formula, space group, case, method, remark, result
single Ta atom on freestanding 1H-MoS2 monolayer with two adjacent S vacancies in the top S layer, -, -, RPBE on r²SCAN+rVV10 geometries, "not checked against measurements; from below, a trap on the path costs more to leave; leaving the opening costs more", barrier to pass through the sheet from where it lands (from above) 3.26 eV; barrier to pass through the sheet from where it lands (from below) 0.44 eV
SrCuP, P6_3/mmc, r2SCAN structure, r²SCAN + SOC, "its Fermi surface is small, so slight doping could change this greatly; it has a gap, or nearly one, in some functional, so may be no metal", mean Fermi velocity 2.89 ×10⁵ m/s
defect complex of an oxygen vacancy and an added nitrogen atom near the a-Al2O3/a-In3GaZn2O8 heterointerface, -, 0.4 Å into the amorphous Al2O3 from interface 2, HSE06, one site in one model; this method missed its lab check, isotropic N-14 hyperfine coupling of the atom with the most spin (charge state +3) 27.4 MHz
dissociation of adsorbed SiClI2 into adsorbed SiI2 and Cl on the Co/Si-terminated CoSi2(110) surface, -, -, harmonic transition-state theory on RPBE//rev-vdW-DF2, an adsorbate has partly split, "log10 of the backward rate constant in s⁻¹ (300 °C, per site at unit coverages) 10.3"
amorphous In-Zn oxide (In:Zn = 1:1), -, "O atom (bonded to 2 In and 2 Zn at 1.94 to 2.14 Å), defect-free, quenched sample 1", LAK on r²SCAN geometries, such values missed their lab check; a learned potential made the glass, quadrupole coupling C_Q of ¹⁷O 2.63 MHz
perovskite-type SrTiO3 in which yttrium replaces 1 of the titanium atoms and fluorine replaces 1 of the oxygen atoms in 4 formula units, -, "lowest arrangement found, stress-free, space group P1, pseudocubic axes a ≤ b ≤ c", r²SCAN+rVV10, not checked against measurements, lattice constant a 3.938 Å; lattice constant b 4.003 Å; lattice constant c 4.058 Å; volume per formula unit 63.98 Å³; mean bond angle at the anions that join octahedra 162.7 degrees; largest deviation of a cell angle from 90° 0.3 degrees
"ClF3 adsorbed on fluorinated β-Ga2O3(010), with 2.9 terminal F and 8.7 bridging F per nm²", -, "coverage 0.73 per nm², intact", r²SCAN+rVV10, "the surface is metastable, as it has a lower form", shortest bond from adsorbate F to surface Ga 1.88 Å; largest change in Cl-F bond length on adsorption 0.302 Å
the gas-phase reaction YCl2(NHMe) → YCl2 + NHMe, -, -, r²SCAN-D4//PBE0-D3(BJ), not checked against measurements, bond dissociation enthalpy at 298 K 372.1 kJ/mol
methylated amorphous SiO2 with 2.8 Si-CH3/nm² and 1.4 OH/nm² (model of SiOCH), -, "reaction O-H* + Ru(C6H6)(chd) → O-Ru(C6H6)(chd·H)* (Ru(C6H6)(chd) = (benzene)(1,3-cyclohexadiene)ruthenium), 1.45 nm² cell, gas at 10 Pa", transition-state theory on rev-vdW-DF2//r²SCAN+rVV10, this method missed its lab check on sticking probabilities; a lower path may exist; one patch of a glass that a learned potential made; the slab may have a lower form, "Arrhenius activation energy of the reaction from the adsorbed state (250 °C) 0.96 eV; log10 of the rate constant of the reaction from the adsorbed state in s⁻¹ (250 °C) 2.4; log10 of the reverse rate constant in s⁻¹ (250 °C) 5.2; log10 of the forward rate per site in s⁻¹, ignoring the reverse reaction (250 °C) -6.0"
amorphous 5:1:3 indium-gallium-zinc oxide, -, "In atom (bonded to 5 O; to 6 O without the defect; 3.20 Å from the defect) at interstitial H (charge -1; as a hydroxyl; nearest metals Zn at 2.6 Å, In at 2.8 Å, In at 2.9 Å, In at 3.1 Å and In at 3.1 Å)", r²SCAN, "not checked against measurements; a learned potential made the glass; metals trap two of the electrons, and in HSE06 such forms are almost never as stable as charge +1; includes a lasting rearrangement of the glass; without the cell's charged background, about 0.2 eV higher per unit of positive charge; with the core hole its sign may differ", initial-state In 1s binding-energy shift (relative to its element's mean in the defect-free film) -0.28 eV; initial-state In 1s binding-energy shift (relative to the same atom without the defect) -0.33 eV
amorphous Al2O3 with 7.2 OH per nm², -, "reaction [C2H5O]* + Hf(NMe2)4 → NMe2* + [C2H5O]Hf(NMe2)3 (Hf(NMe2)4 = tetrakis(dimethylamido)hafnium) at a full inhibitor layer of ethanol (bound by EtOH + OH* → C2H5O* + H2O; 5.4 per nm²), 1.11 nm² cell", rev-vdW-DF2//r²SCAN+rVV10, "not checked against measurements; from a constrained structure, not a true saddle; one patch of a glass that a learned potential made; the products lie above the transition state; the slab has a lower form", transition-state energy (relative to the separated reactants) 0.53 eV
bare TiN(100) surface, -, "reaction HfCp2Cl2 → Hf(C5H5)2Cl* + Cl* (HfCp2Cl2 = dichlorobis(cyclopentadienyl)hafnium), 1.16 nm² cell, gas at 10 Pa", transition-state theory on r²SCAN+rVV10, "this method missed its lab check on sticking probabilities; the product can fall back, so it assumes a further step that takes 1 s", "log10 of the net rate per site in s⁻¹, ignoring competing reactions (150 °C) -3.0; log10 of the net rate per site in s⁻¹, ignoring competing reactions (250 °C) -3.7; log10 of the net rate per site in s⁻¹, ignoring competing reactions (350 °C) -5.3; log10 of the net rate per site in s⁻¹, ignoring competing reactions (450 °C) -6.4"